{"formula": "SiMe3(NHSiMe3) adsorbed on bare Ru(0001)", "case": "non-dissociative adsorption, θ = 0.99 nm⁻²", "xc": "r2SCAN+rVV10", "remark": "at best metastable, as a reacted form is lower in r2SCAN+rVV10", "d_min(H_ads-Ru_surf) [Å]": 2.02, "largest change in d(C–H) from the free to the adsorbed molecule [Å]": 0.032, "largest change in d(Si–C) from the free to the adsorbed molecule [Å]": 0.013}